crystal & system & theory & remark & result \\
\hline
am-InGaZnO$_{4}$ & In atom (bonded to 6 O; 3.74 Å from the defect) at interstitial H (charge -1; as H on metal; nearest metals Zn at 1.8 Å, In at 1.8 Å, In at 2.6 Å, In at 3.2 Å and Ga at 3.3 Å) & HSE06 on r2SCAN geometries & such values missed their lab check, which had only other elements; a learned potential made the glass; usually not the lowest form at this charge; includes a lasting rearrangement of the glass & nuclear quadrupole interaction constant C_Q(¹¹⁵In) -230 MHz \\
bare Si(100), with buckled dimers (p(2×2)) & intact adsorbed MeOH, coverage 0.85 per nm² & r2SCAN on r2SCAN+rVV10 geometries & - & adsorbate-induced vacuum level shift relative to the adsorbate-free surface -0.79 eV \\
amorphous SiO$_{2}$ with 4.1 OH/nm² & MoO2Cl2 adsorbed on a full inhibitor layer of pivalic acid (bound by tBuCOOH + OH* → C5H9O2* + H2O; 2.8 per nm²), 1.45 nm² surface unit cell & transition-state theory on HSE06-D3(BJ)//r2SCAN+rVV10 & not checked against measurements; one patch of a glass that a learned potential made; the slab has a lower form; with estimated vibrations & activation energy for molecular desorption from the Arrhenius equation at 400 °C 0.69 eV; log10 k$_{des}$ (k$_{des}$ in s⁻¹) for desorption of the intact molecule at 250 °C 11.1; log10 k$_{des}$ (k$_{des}$ in s⁻¹) for desorption of the intact molecule at 400 °C 12.6 \\
vacuum-separated HfO$_{2}$ (001) slab containing 8 cation layers and constructed from the monoclinic structure (space group P21/c) & H$_{2}$O adsorbed on both faces, 2 per 26 Å² on each & HSE06 on r2SCAN+rVV10 geometries & this method missed its lab check; sensitive to the arrangement of H; the k-mesh can miss a band edge & ionization energy from the bulk VBM averaged over both surfaces 7.00 eV \\
RuO$_{3}$* on Ru(0001) & - & rev-vdW-DF2 & this method missed its lab check on binding energies & harmonic-oscillator adsorption free energy at 10 Pa, 200 °C -3.49 eV; harmonic-oscillator adsorption free energy at 10 Pa, 300 °C -3.21 eV; harmonic-oscillator adsorption free energy at 10 Pa, 400 °C -2.92 eV \\
pristine molybdenum (110) substrate & surface Mo atom (bonded to 10 Mo, and to S of the adsorbate; 0.1 Å above the adsorbate-free surface's top heavy atom) beside reacted MeSO3H (split into CH3OS (on Mo), O (on Mo) and OH (on Mo)), areal coverage of 0.89 per square nanometer & r2SCAN on r2SCAN+rVV10 geometries & other products may be lower & Bader atomic charge q(Mo) in the electronic ground state 0.16 e; Bader charge of Mo with the core hole (hole charge included) -0.30 e \\
a-Si$_{3}$N$_{4}$ slab terminated by NH$_{2}$ (4.3 nm⁻²) and NH (4.3 nm⁻²) & reaction N-H* + MoO2Cl2 → N-MoO2Cl* + HCl at a full inhibitor layer of methanesulfonic acid (bound by MeSO3H + NH2* → CH3SO3* + NH3; 3.4 per nm²), less one molecule per cell,, supercell area 1.16 nm², p$_{gas}$ = 10 Pa & transition-state theory on ωB97M-V//r2SCAN+rVV10 & not checked against measurements; its edge-sharing tetrahedra may be unusually reactive; one patch of a glass that a learned potential made; the slab has a lower form; with estimated vibrations & activation energy for reaction out of the adsorbed state from the Arrhenius equation at 400 °C 1.73 eV; log10 k$_{fwd}$ (k$_{fwd}$ in s⁻¹, adsorbed reactant) at 400 °C 0.3; common logarithm of the rate coefficient for the reverse process (per second) at 400 °C 6.4; log10 of the reactive uptake coefficient at 400 °C -9.9 \\
anatase TiO$_{2}$:Ga,H (2 Ga replacing Ti, 2 interstitial H, 8-formula-unit cell) & lowest-energy configuration found, zero stress, space group P21, axes of the ideal anatase cell with a ≤ b & DFT (PBEsol) & the same calculation in PBEsol on the r2SCAN+rVV10 structure missed its lab check & ion-clamped dielectric constant in the a direction 6.19; ε$_{∞}$ along b 6.19; ε$_{∞}$ (E ∥ c) 5.26 \\